Simulation summary

Calculations on Li2P2Si (1 1 1) [Fdd2] with r²SCAN yield an E_surf of 0.8 J/m^2. Calculations on Co2Ni13 (0 3 -1) [P-1] with r²SCAN yield an E_surf of 2.2 J/m^2. With r²SCAN+rVV10, we obtain for the (0001) surface of CsNa8Br [R3m] (remark: perhaps lowered by a distortion) an E_surf of 0.2 J/m^2. With r²SCAN, we obtain for Ba4Nb4O24Pb2SnTi4 (1 0 0) [P-42m] an E_surf of 0.9 J/m^2. Calculations on Cs2Hf7O15 (1 0 0) [C2/m] with r²SCAN yield an E_surf of 0.6 J/m^2. Calculations on As4SiSnZn2 (0 0 1) [I-42m] with r²SCAN+rVV10 yield an E_surf of 0.8 J/m^2. Calculations on C4TaZr3 (2 0 1) [Cmmm] with r²SCAN yield an E_surf of 1.6 J/m^2. Calculations on Bi12CO20 (10-11) [R3] with r²SCAN yield an E_surf of 0.6 J/m^2. Calculations on half-Heusler HfNiSn (1 1 0) (spin-unpolarized) with r²SCAN yield an E_surf of 2.1 J/m^2. With GGA-PBEsol, we obtain for the (10-12) surface of ScZr2N3 [P-3m1] an E_surf of 1.6 J/m^2. Calculations on C7Cr9N2 (1 3 0) [Immm] with r²SCAN yield an E_surf of 1.9 J/m^2. With r²SCAN, we obtain for Co3Mn (1 0 0) [P4/mmm] an E_surf of 2.6 J/m^2.